Calculated properties

* tetragonal C8H24Cl4N2Pd [P42/mnm]: r²SCAN+rVV10 E above hull 102 meV/atom, E_coh per atom 3.82 eV per atom, mass per unit volume 1.61 g/cm^3
* Ta3AsTe3 [P63/m]: r2SCAN Fermi-level density of states g(E_F) in the presence of SOC 0.24 per eV per atom